Simulation summary

According to r2SCAN, a neutral Ra vacancy in RaHfO3 (Pm-3m) (35-atom cell, from the pure elements) has an E$_{f}$ of 9.36 eV.
According to PBEsol, the (100) MgPt$_{2}$In surface (I4/mmm) (6.2 Å film) has an E$_{vac}$ − E$_{F}$ of 4.22 eV.
At the PBEsol level, Sn substituting for Sb (site 2 of 3) in Ba2PdCu3Sb4 (C222) (1 in 12) shows a DOS within ~0.4 eV of E$_{F}$ of 0.380 states/eV per atom.
According to LDA, the (11-20) YZrP$_{2}$ surface (R-3m) (13.3 Å film) has a DOS within ~0.2 eV of E$_{F}$ of 0.467 states/eV per atom.